Calculated properties

cubic carbon diselenide (CSe2) (space group Pa-3)
functional: evGW0@PBEsol
calculated E_g^dir: 4.605 eV

tetragonal Al8Fe4La (space group I4/mmm)
functional: PBEsol
calculated E_gap: 0.00 eV

monoclinic zirconium(IV) molybdate (ZrMo2O8) (space group C2/m), uniaxial strain ε = +1.6% along [001]
functional: r2SCAN+D3(BJ)
longest O–X distance (X = first-shell neighbor): 1.794 Å
mean strain normal to the load axis: -0.106 %

orthorhombic SnIn3Au2Pd2 (space group Pmm2)
functional: PET-OMat-S (machine-learned potential)
remark: without LO-TO splitting
top zone-centre optical mode: 161 1/cm

Ce2CuO4 (space group I4/mmm)
functional: PBEsol
net spin moment: 0.19 μ_B/atom

hexagonal Al5Cr (space group P-62m)
functional: r2SCAN
net spin moment: 0.23 μ_B/atom

orthorhombic ordered Mo2Si0.5Ge0.5 (space group Pmc21)
functional: PBEsol+DMFT
largest long-lived d-shell local moment in the paramagnetic state: 0.189 μB
maximum instantaneous local moment of a d shell: 1.766 μB
quasiparticle mass enhancement: 1.134

monoclinic W2MnMgO8 (space group P2), ferromagnetic alignment
functional: r2SCAN
remark: doubtful: the cell isn't fully relaxed
net spin moment: 0.42 μ_B/atom